Computed values

Task: estimate the HSE06 hybrid DFT result for Ta$_\text{i}$ in monoclinic HfO$_{2}$ (space group P2$_{1}$/c) (net spin moment: 0 μB for charge +1, 1 μB for charge 0) (remark: the carrier changes its orbital on the way; such barriers missed their lab check, and real ones can be far lower).
Answer: electron capture barrier from Marcus theory (initial charge state +1) 0.00 eV

Task: estimate the r2SCAN meta-GGA result for Al on Si's site next to Au on Si's site in diamond cubic Si (space group Fd-3m) (net spin 2 μB at charge 0 and 1 μB at charge -1) (remark: the spin is unsure; a lower electronic state was found; such barriers missed their lab check, and real ones can be far lower).
Answer: electron capture barrier from Marcus theory (initial charge state 0) 0.17 eV and non-radiative hole-capture barrier by Marcus theory, starting from charge state -1 0.26 eV